First-principles data

When GeBi2Se4 in R-3m is calculated with HSE06, the calculated electronic band gap is 0.9 eV.
We ran rev-vdW-DF2 on D019 WIr3 and found that its electronic DOS in a window of about ±0.4 eV centered on the Fermi energy is 0.560 states/eV per atom.
We ran PBEsol on HfZr2(10-10) surface in P6/mmm, No. 191 (slab thickness = 8.6 Å) and found that its electronic DOS in a window of about ±0.2 eV centered on the Fermi energy is 1.338 states/eV per atom.
When PdNiSb(110) surface in F-43m, No. 216 (slab thickness = 4.1 Å) is calculated with HISS, the calculated electronic band gap is 0.0 eV.